Calculated properties

- La3PtSe2 (space group Immm): r2SCAN+rVV10 imaginary dielectric function ε2 (interband only) at 0.5 eV 24, imaginary dielectric function ε2 (interband only) at 0.75 eV 13, imaginary dielectric function ε2 (interband only) at 1 eV 10, imaginary dielectric function ε2 (interband only) at 1.25 eV 7.2, imaginary dielectric function ε2 (interband only) at 1.5 eV 7.9, imaginary dielectric function ε2 (interband only) at 2 eV 4.6
- CuAuGa2Se4 (space group No. 82): DFT-r2SCAN volume 23.1 Å³/atom
- NdAgPb (space group P63mc): DFT-r2SCAN volume-normalized absorption cross section of a small nanosphere in water (400–700 nm) 12 μm²/μm³, volume-normalized absorption cross section of a small nanosphere in water (700–1350 nm) 2.9 μm²/μm³
- Cs2U3TaO12 (space group No. 12): r2SCAN+U calculated direct band gap 1.44 eV, calculated Eg (with SOC) 1.09 eV
- ordered SiTe0.5Se1.5 (space group No. 8): r2SCAN+rVV10 elastic stiffness constant C11 19.7 GPa, elastic stiffness constant C12 2.7 GPa, elastic stiffness constant C13 4.3 GPa, elastic stiffness constant C22 90.1 GPa, elastic stiffness constant C23 2.7 GPa, elastic stiffness constant C33 18.7 GPa
- MgAu5 (space group No. 12): DFT-r2SCAN DOS at the Fermi level 0.28 per eV per atom
- Pb(XeF2)3(AsF6)2 (space group No. 12): r2SCAN+rVV10 in-plane electron mass 1.0 m_0, electron DOS effective mass 1.8 m_0, NC (300 K) 6.2e+19 cm^-3, spacing of the two lowest CBs 0.04 eV, hole effective mass mp* 2.9 m_0, hole mass mh along the layers 2.4 m_0
- BaCa2Ge2 (space group No. 11): DFT-r2SCAN volume 30.8 Å³/atom
- AuAlS2 (space group No. 49): r2SCAN+rVV10 mean atoms-in-molecules (AIM) basin volume for Au 26.4 Å^3, mean atoms-in-molecules (AIM) basin volume for Al 5.3 Å^3, mean atoms-in-molecules (AIM) basin volume for S 28.3 Å^3
- tin(II) phenylphosphonate (C6H5O3PSn) (space group No. 9): r2SCAN+rVV10 elastic stiffness constant C44 12.1 GPa, elastic stiffness constant C55 17.3 GPa, elastic stiffness constant C66 11.1 GPa, elastic stiffness constant C15 5.4 GPa, elastic stiffness constant C25 1.8 GPa, elastic stiffness constant C35 4.1 GPa
- Bi2MgInO6 (space group No. 146): DFT-r2SCAN magnetic moment 0.10 μB per atom
- Ta3O2 (space group No. 39): DFT-r2SCAN ΔHf -1.67 eV atom⁻¹